Compound, Symmetry, System, Method, Remark, Result
monoclinic HfO2, P21/c, "Au on Hf's site, charge -3, atom: Hf with 7 O at 1.96 to 2.37 Å and 1 Au at 2.81 Å, 2.8 Å from the defect", PBEsol ΔSCF on r2SCAN geometries, "such values missed their lab check, which had only other elements; the frozen core may make Hf's shifts 10 to 20% too large", core-level Hf 4f binding-energy shift (relative to the perfect crystal) -0.74 eV
monoclinic HfO2(001) on amorphous SiO2, -, Hf atom (bonded to 7 O at 1.94 to 2.65 Å; 0.6 Å into the monoclinic HfO2 from the interface) in a stack, HSE06 ΔSCF, atoms' shifts narrowly missed their lab check; one small model of the interface; the frozen core made Hf's shifts 21% too large in test molecules, core-level Hf 4f binding-energy shift (relative to the mean line inside the monoclinic HfO2) 0.13 eV